First-principles data

ZrPbO3 (#99), (001)-plane biaxial strain: +2% / rev-vdW-DF2 / directional harmonic mean hole mass ⟨1/m_h*⟩⁻¹: 0.594 m₀
TiZrO4 (#141), (100)-plane biaxial strain: +1% / PBE / directional harmonic mean hole mass ⟨1/m_h*⟩⁻¹: 3.040 m₀ / strain energy: 2.533 meV per atom / mean in-plane stress σ_∥ (positive = tensile): 3.222 GPa
InGaSSe (P3m1), +1.5% biaxial strain in the (0001) plane / PBE+D3(BJ) / directional harmonic mean hole mass ⟨1/m_h*⟩⁻¹: 0.185 m₀ / strain energy: 3.080 meV per atom / mean in-plane stress σ_∥ (positive = tensile): 1.389 GPa
Y5LaO9 (#8), (001)-plane biaxial strain: +1.6% / PBE (remark: doubtful) / directional harmonic mean hole mass ⟨1/m_h*⟩⁻¹: 5.191 m₀